* Re on B's site in free-standing monolayer h-BN: HSE06 stable charge state at midgap Fermi level 0.00 e, most positive stable charge state 1 e, smallest stable q (signed) -1 e
* substitutional defect C_Te in an unsupported 2H-MoTe2 sheet one monolayer thick: dielectric-dependent range-separated hybrid r²SCAN (remark: a charge is only barely stable) stable charge state at midgap Fermi level 0.00 e, most positive stable charge state 1 e, smallest stable q (signed) -1 e
* Sn-site Ag in free-standing 1T-SnS2 single layer: rev-vdW-DF2 stable charge state at midgap Fermi level 0.00 e
* complex of two neighboring same-plane Se vacancies in a suspended monolayer of puckered GeSe: rev-vdW-DF2 stable charge state at midgap Fermi level 0.00 e
* Mo on W's site in free-standing monolayer 2H-WTe2: rev-vdW-DF2 stable charge state at midgap Fermi level 0.00 e
* free-standing 2H-WSe2 monolayer with an adsorbed Ru atom: rev-vdW-DF2 stable charge state at midgap Fermi level 0.00 e
* Ta_Mo + H adatom pair in a suspended 2H-MoSe2 monolayer: r²SCAN+rVV10 stable charge state at midgap Fermi level 0.00 e
* substitutional defect Ti_S in an unsupported 2H-WS2 sheet one monolayer thick: HSE06 stable charge state at midgap Fermi level 0.00 e, most positive stable charge state 1 e, smallest stable q (signed) -1 e
* Cd on Ga's site in free-standing monolayer GaS: r²SCAN+rVV10 stable charge state at midgap Fermi level -1 e
* a vacancy of Se beside a vacancy of Se in free-standing monolayer PdSe2 (pentagonal): r²SCAN+rVV10 stable charge state at midgap Fermi level 0.00 e
* substitutional defect Nb_Mo in an unsupported 2H-MoS2 sheet one monolayer thick: r²SCAN+rVV10 stable charge state at midgap Fermi level -1 e
* S-site Te in free-standing 1T-PtS2 single layer: rev-vdW-DF2 stable charge state at midgap Fermi level 0.00 e
* extra N atom on the S side of free-standing Janus monolayer MoSSe in the 2H phase: dielectric-dependent range-separated hybrid r²SCAN stable charge state at midgap Fermi level 0.00 e, most positive stable charge state 1 e, smallest stable q (signed) -1 e
* substrate-free 1L-InSe with one adsorbed H atom: r²SCAN+rVV10 stable charge state at midgap Fermi level 1 e
* F adsorbed on free-standing monolayer 1T-PtSe2: dielectric-dependent range-separated hybrid r²SCAN stable charge state at midgap Fermi level 0.00 e, most positive stable charge state 1 e, smallest stable q (signed) -1 e
* Zr-site Mn in free-standing 1T-ZrSe2 single layer: rev-vdW-DF2 stable charge state at midgap Fermi level 0.00 e
* F adsorbed on free-standing monolayer 1T-HfS2: dielectric-dependent range-separated hybrid r²SCAN stable charge state at midgap Fermi level -1 e, most positive stable charge state 1 e, smallest stable q (signed) -1 e
* Cr-for-Mo substitution in a freestanding monolayer of MoSi2N4: dielectric-dependent range-separated hybrid r²SCAN stable charge state at midgap Fermi level 0.00 e, most positive stable charge state 1 e, smallest stable q (signed) -1 e